{"formula": "BaCaV2O7", "sg": "Pnma", "xc": "r2SCAN+rVV10", "net moment [μB/atom]": 0.00}
{"formula": "TaInPtO6", "sg": "P4_2nm", "xc": "r2SCAN", "net moment [μB/atom]": 0.00}
{"formula": "Hg2GeSe4", "sg": "I-4", "xc": "r2SCAN+rVV10", "net moment [μB/atom]": 0.00}
{"formula": "CdRb2SiTe2Se2", "sg": "Fmm2", "xc": "r2SCANh", "net moment [μB/atom]": 0.00}